Within r2SCAN meta-GGA, Al7Ba3Pd4 (space group C2/m, no. 12) is found to have a width of hyperbolic range of 0.00 eV and a mean interband ε2 from 800 to 2500 nm of 37.
Within r2SCAN shifted to the HSE06 gap, Cd2NpO6Pb (space group R3, no. 146) is found to have a refractive index at long wavelengths of 2.32, an electronic permittivity of 5.37, a refractive index at 589 nm of 2.47, a birefringence at long wavelengths of 0.020, a birefringence at 589 nm of 0.016 and a Abbe number of 9.3.
Within r2SCAN meta-GGA, ilmenite-type cadmium metagermanate is found to have an electrons per atom (filled shells, O 2p) of 5.1 and a band centre from the valence band top (filled shells, O 2p) of -2.28 eV.
Cr3CsF9 (space group P6/mmm, no. 191) was studied in r2SCAN+U, where its width of hyperbolic range equals 1.85 eV and its mean interband ε2 from 800 to 2500 nm equals 1.2.